{"formula": "Au4InSb3", "sg": "Cmmm", "case": "-0.75% biaxial strain in the (010) plane", "xc": "BEEF-vdW", "density of states within about 0.2 eV of the Fermi level [states/eV per atom]": 0.508, "energy relative to the unstrained cell [meV/atom]": 0.987, "mean in-plane stress, positive in tension [GPa]": -0.990}
{"formula": "LaPtBiO", "sg": "P4/nmm, tetragonal", "xc": "HSE06", "density of states within about 0.2 eV of the Fermi level [states/eV per atom]": 0.320}
{"formula": "RePd5", "sg": "Cmmm, orthorhombic", "case": "+2.4% biaxial strain in the (001) plane, other dimensions held", "xc": "r²SCAN", "density of states within about 0.2 eV of the Fermi level [states/eV per atom]": 0.897, "mean in-plane stress, positive in tension [GPa]": 9.662}
{"formula": "ScZrBi", "sg": "I4/mmm, tetragonal", "case": "-4.5% biaxial strain in the (110) plane", "xc": "r²SCAN", "density of states within about 0.2 eV of the Fermi level [states/eV per atom]": 0.957, "energy relative to the unstrained cell [meV/atom]": 58.91, "mean in-plane stress, positive in tension [GPa]": -9.427}
{"formula": "TaMnIrNi", "sg": "Pmmm, orthorhombic", "xc": "OFR2", "density of states within about 0.2 eV of the Fermi level [states/eV per atom]": 0.781, "mean Fermi velocity [10⁵ m/s]": 3.410, "spin polarisation near the Fermi level [%]": -4.77, "largest spin moment on one atom [μB]": 2.356}
{"formula": "Zr3IrPdIn3", "sg": "P-6, hexagonal", "xc": "LDA", "density of states within about 0.2 eV of the Fermi level [states/eV per atom]": 0.463}
{"formula": "Rh4Zn3As", "sg": "I4/mmm", "case": "on the lattice of Rh4Zn3Sb", "xc": "r2SCAN+SOC", "density of states within about 0.2 eV of the Fermi level [states/eV per atom]": 0.264}
{"formula": "Pd2PtNiSi4", "sg": "Amm2, orthorhombic", "xc": "OFR2", "density of states within about 0.2 eV of the Fermi level [states/eV per atom]": 0.243}
{"formula": "TaMoAuAl5", "sg": "Pmm2, orthorhombic", "xc": "r2SCAN-L", "density of states within about 0.2 eV of the Fermi level [states/eV per atom]": 0.302}
{"formula": "Nb2Mo3", "sg": "R-3m", "xc": "PBEsol", "density of states within about 0.2 eV of the Fermi level [states/eV per atom]": 0.565}
{"formula": "MgYRh2Ga2", "sg": "P-3m1, trigonal", "xc": "HSE06", "density of states within about 0.2 eV of the Fermi level [states/eV per atom]": 0.242, "shear modulus (Hill average) [GPa]": 55.38, "Young's modulus (Hill average) [GPa]": 141.7, "elastic constant C11 [GPa]": 216.8, "elastic constant C12 [GPa]": 85.41, "elastic constant C13 [GPa]": 63.51}
{"formula": "Cs2Cd2SbBi", "sg": "P4mm, tetragonal", "xc": "HSE12", "density of states within about 0.2 eV of the Fermi level [states/eV per atom]": 0.046}
{"formula": "Cu2AuAl", "sg": "P4/mmm, tetragonal", "case": "on the lattice of Pd2AuAl", "xc": "HSE06", "density of states within about 0.2 eV of the Fermi level [states/eV per atom]": 0.235, "mean Fermi velocity [10⁵ m/s]": 11.78}
{"formula": "zinc tin diarsenide", "sg": "Cm, monoclinic", "xc": "PBEsol+D3", "density of states within about 0.2 eV of the Fermi level [states/eV per atom]": 0.074}
{"formula": "ZrSnMoO6", "sg": "Cm, monoclinic", "xc": "PBEsol", "density of states within about 0.2 eV of the Fermi level [states/eV per atom]": 0.202, "spin polarisation near the Fermi level [%]": 55.92, "largest spin moment on one atom [μB]": 1.534}
{"formula": "Au5Cu", "sg": "P-62m, hexagonal", "xc": "r²SCAN", "density of states within about 0.2 eV of the Fermi level [states/eV per atom]": 0.290}
{"formula": "BaMn2In2", "sg": "I4/mmm, tetragonal", "xc": "PBEsol+SOC", "density of states within about 0.2 eV of the Fermi level [states/eV per atom]": 1.075, "largest spin moment on one atom [μB]": 3.724, "largest orbital moment on one atom, in size [μB]": 0.003}
{"formula": "VNi", "sg": "R-3m, rhombohedral", "xc": "r2SCAN+rVV10", "density of states within about 0.2 eV of the Fermi level [states/eV per atom]": 0.988, "mean Fermi velocity [10⁵ m/s]": 3.763, "energy relative to the CsCl type structure [meV/atom]": 68.07}
{"formula": "PdPtSi2", "sg": "P4mm, tetragonal", "xc": "revTPSS", "density of states within about 0.2 eV of the Fermi level [states/eV per atom]": 0.207, "mean Fermi velocity [10⁵ m/s]": 6.935}
{"formula": "TaTi3Bi2P2", "sg": "P3m1, trigonal", "xc": "HSE12s", "density of states within about 0.2 eV of the Fermi level [states/eV per atom]": 0.336}
{"formula": "Nb8Re", "sg": "I4/mmm, tetragonal", "case": "at 8 GPa", "xc": "optB88-vdW", "density of states within about 0.2 eV of the Fermi level [states/eV per atom]": 1.064}
{"formula": "MgPdNiIn", "sg": "F-43m", "xc": "r²SCAN", "density of states within about 0.2 eV of the Fermi level [states/eV per atom]": 0.480, "mean Fermi velocity [10⁵ m/s]": 7.348, "shear modulus (Hill average) [GPa]": 34.00, "Young's modulus (Hill average) [GPa]": 93.33, "elastic constant C11 [GPa]": 135.1, "elastic constant C12 [GPa]": 115.4}
{"formula": "MnTaNb", "sg": "P3m1, trigonal", "case": "on the lattice of TiTaNb", "xc": "MS1", "density of states within about 0.2 eV of the Fermi level [states/eV per atom]": 0.846, "mean Fermi velocity [10⁵ m/s]": 4.168}
{"formula": "Ce2CuRuSi2", "sg": "P-4m2, tetragonal", "xc": "r²SCAN", "density of states within about 0.2 eV of the Fermi level [states/eV per atom]": 1.317, "spin polarisation near the Fermi level [%]": 51.02, "largest spin moment on one atom [μB]": 0.951}
{"formula": "ScIn4", "sg": "P21/m, monoclinic", "case": "on the lattice of YIn4", "xc": "PBEsol", "density of states within about 0.2 eV of the Fermi level [states/eV per atom]": 0.526}
{"formula": "CuIn2Bi", "sg": "R3m, rhombohedral", "case": "+1.2% biaxial strain in the (0001) plane", "xc": "HSE06", "density of states within about 0.2 eV of the Fermi level [states/eV per atom]": 0.348, "mean Fermi velocity [10⁵ m/s]": 10.81}
{"formula": "1T-palladium ditelluride", "case": "+0.75% shear strain between [0001] and [1-100]", "xc": "PBEsol", "density of states within about 0.2 eV of the Fermi level [states/eV per atom]": 0.495, "energy relative to the unstrained cell [meV/atom]": 0.056, "shear stress [GPa]": 0.158}
{"formula": "Au2GaPb2", "sg": "Cmc21, orthorhombic", "case": "-0.75% uniaxial strain along [100]", "xc": "r²SCAN", "density of states within about 0.2 eV of the Fermi level [states/eV per atom]": 0.279, "energy relative to the unstrained cell [meV/atom]": 0.175, "uniaxial stress, positive in tension [GPa]": -0.384}
{"formula": "MnMoPtNi", "sg": "Pmmm", "case": "on the lattice of VMoPtNi", "xc": "WC", "remark": "doubtful", "density of states within about 0.2 eV of the Fermi level [states/eV per atom]": 0.802, "mean Fermi velocity [10⁵ m/s]": 2.584, "spin polarisation near the Fermi level [%]": -24.35, "largest spin moment on one atom [μB]": 2.283}
{"formula": "niobium(II) sulfide", "sg": "P-6m2, hexagonal", "case": "-1% biaxial strain in the (10-10) plane", "xc": "HSE06", "density of states within about 0.2 eV of the Fermi level [states/eV per atom]": 0.498, "mean Fermi velocity [10⁵ m/s]": 6.904, "energy relative to the unstrained cell [meV/atom]": 3.624, "mean in-plane stress, positive in tension [GPa]": -3.942}
{"formula": "YMnFeGe2", "sg": "I-4m2, tetragonal", "case": "+1.5% biaxial strain in the (001) plane, other dimensions held", "xc": "HISS", "density of states within about 0.2 eV of the Fermi level [states/eV per atom]": 0.327, "spin polarisation near the Fermi level [%]": -25.28, "largest spin moment on one atom [μB]": 3.826}
{"formula": "HfMoSi3C5", "sg": "P3m1, trigonal", "xc": "PBEsol", "remark": "doubtful: the average over energy may be far from the value at the Fermi level itself, and can even change the other way", "density of states within about 0.2 eV of the Fermi level [states/eV per atom]": 0.373}